DFT results

crystal & case & method & remark & Co 3d character of the orbital vacated on vertical ionization [%] & C 2p character of the orbital vacated on vertical ionization [%] & r.m.s. radius of the orbital that loses an electron on vertical ionisation [Å] \\
\hline
gaseous CoCp(CO)(NCMe) & name: (acetonitrile)(carbonyl)(cyclopentadienyl)cobalt & ωB97M-V//ωB97X-D3(BJ) & a ground state's spin is unsure & 72 & 22 & 1.5 \\
gaseous CoCp(CO)(SMe2) & name: carbonyl(cyclopentadienyl)(dimethyl sulfide)cobalt & ωB97M-V//ωB97X-D3(BJ) & a ground state's spin is unsure & 69 & 21 & 1.4 \\